rock-salt CdTe in Fm-3m (-3% biaxial strain in the (001) plane) was studied in PBE+D3(BJ), where its density of states within about 0.2 eV of the Fermi level equals 0.394 states/eV per atom, its mean Fermi velocity equals 6.149 10⁵ m/s, its energy relative to the unstrained cell equals 20.04 meV/atom and its mean in-plane stress, positive in tension equals -4.261 GPa.
An isolated sheet of TiSe₂ was studied in RPBE (remark: doubtful), where its density of states within about 0.2 eV of the Fermi level equals 0.245 states/eV per atom.
BaCaAu₂Si₂ in Pmm2 (uniaxial strain ε = -1.5% along [001]) was studied in PBEsol, where its density of states within about 0.2 eV of the Fermi level equals 0.566 states/eV per atom and its uniaxial stress, positive in tension equals -1.454 GPa.
Within LDA, TaMoS2Se2 in P-6m2 (remark: doubtful: the average over energy may be far from the value at the Fermi level itself, and can even change the other way) is found to have a density of states within about 0.2 eV of the Fermi level of 0.455 states/eV per atom.
Within PBEsol, ScMoGa₂ in Pmm2 (biaxially strained by +2% in the (001) plane) is found to have a density of states within about 0.2 eV of the Fermi level of 0.698 states/eV per atom, a mean Fermi velocity of 3.144 10⁵ m/s, an energy relative to the unstrained cell of 8.798 meV/atom and a mean in-plane stress, positive in tension of 4.217 GPa.
ZrW₃Si₄ in Pmm2 was studied in PBEsol, where its density of states within about 0.2 eV of the Fermi level equals 0.422 states/eV per atom.
Within LDA, SnCdSSe in R3m (on the lattice of SnGeSSe) (remark: doubtful: it relaxed to a cell whose proportions differ from the given one's by over 8%) is found to have a density of states within about 0.2 eV of the Fermi level of 0.098 states/eV per atom.
Within MS2, Y₂CuO₄ in I4/mmm (pressure: 4 GPa) (remark: doubtful) is found to have a density of states within about 0.2 eV of the Fermi level of 0.093 states/eV per atom.
SrHg in Pm-3m was studied in PBE, where its density of states within about 0.2 eV of the Fermi level equals 0.659 states/eV per atom, its mean Fermi velocity equals 6.135 10⁵ m/s, its shear modulus (Hill average) equals 15.13 GPa, its Young's modulus (Hill average) equals 38.40 GPa, its elastic constant C11 equals 44.16 GPa and its elastic constant C12 equals 19.42 GPa.
Co₃Ni₃Cu₂ in Pmm2 was studied in PBEsol, where its density of states within about 0.2 eV of the Fermi level equals 1.089 states/eV per atom, its spin polarisation near the Fermi level equals -68.01 % and its largest spin moment on one atom equals 1.644 μB.
Within LDA, AuIn in P4/mmm is found to have a density of states within about 0.2 eV of the Fermi level of 0.277 states/eV per atom and a mean Fermi velocity of 12.90 10⁵ m/s.
Within LDA (VWN), RhCu2Al3 in Fmm2 is found to have a density of states within about 0.2 eV of the Fermi level of 0.385 states/eV per atom.
Ta₂MoOs in Fm-3m was studied in PBEsol, where its density of states within about 0.2 eV of the Fermi level equals 0.281 states/eV per atom and its mean Fermi velocity equals 5.257 10⁵ m/s.
Within PBE, δ-TiN is found to have a density of states within about 0.2 eV of the Fermi level of 0.426 states/eV per atom and a mean Fermi velocity of 7.017 10⁵ m/s.
Within PBEsol, TiYSc₂O₆ in P4/mmm is found to have a density of states within about 0.2 eV of the Fermi level of 0.397 states/eV per atom, a spin polarisation near the Fermi level of 100 % and a largest spin moment on one atom of 1.089 μB.
Au₄GeSiSb₄ in Amm2 was studied in PBEsol, where its density of states within about 0.2 eV of the Fermi level equals 0.371 states/eV per atom.
Within PBEsol, GaNbS₂Se₂ in P2/m is found to have a density of states within about 0.2 eV of the Fermi level of 0.292 states/eV per atom.
PbSi3C3Sn in P3m1 was studied in PBEsol, where its density of states within about 0.2 eV of the Fermi level equals 0.225 states/eV per atom.
Within MS2, ThRu₂Si₂ in I4/mmm is found to have a density of states within about 0.2 eV of the Fermi level of 0.467 states/eV per atom.
Within PBE, LaMn₂Si₂ in I4/mmm (uniaxial strain ε = +1.5% along [110]) (remark: doubtful: the differences between the cells may be largely numerical noise or rounding) is found to have a density of states within about 0.2 eV of the Fermi level of 0.612 states/eV per atom.
MgAl in R-3m (uniaxial strain ε = -3% along [1-100]) was studied in PBEsol, where its density of states within about 0.2 eV of the Fermi level equals 0.426 states/eV per atom, its mean Fermi velocity equals 11.40 10⁵ m/s, its energy relative to the unstrained cell equals 4.434 meV/atom and its uniaxial stress, positive in tension equals -2.498 GPa.
Within PBEsol, ZrTiPd₂Si₄ in Pm (+3% shear deformation between [010] and [001]) is found to have a density of states within about 0.2 eV of the Fermi level of 0.418 states/eV per atom, an energy relative to the unstrained cell of 3.234 meV/atom and a shear stress of 2.288 GPa.
Within r2SCAN, Fe₂Pd₃ in I4/mmm is found to have a density of states within about 0.2 eV of the Fermi level of 0.791 states/eV per atom, a spin polarisation near the Fermi level of -68.58 % and a largest spin moment on one atom of 3.396 μB.
Ni₄AlSi in P-6m2 (constrained to the Ni₄InSi lattice) was studied in PBEsol, where its density of states within about 0.2 eV of the Fermi level equals 0.585 states/eV per atom.